We ran hybrid DFT (HSE06) on Mg on Si's site in 3C-SiC in F-43m (3C polytype, charge +1, spin 3/2, about Td symmetry, nucleus: Si with 4 C at 1.88 to 1.89 Å, 3.42 Å from the atom with the most spin, mean of 12 alike) (remark: the isotropic part lacks core polarization) and found that its Si-29 contact hyperfine constant is 1.40 MHz and its ²⁹Si anisotropic hyperfine parameter b (with A∥ = a + 2b) is -0.10 MHz. We ran r2SCAN on HSE06 geometries on the point defect Tiᵢ in silicon-I (charge 0, spin 1, about C3v symmetry, nucleus: Si with 4 Si at 2.35 to 2.42 Å and 1 Ti at 2.75 Å, 2.75 Å from the atom with the most spin, mean of 3 alike) (remark: the ground state is unsure; the isotropic part lacks core polarization) and found that its Si-29 contact hyperfine constant is -3.38 MHz and its ²⁹Si anisotropic hyperfine parameter b (with A∥ = a + 2b) is -5.40 MHz.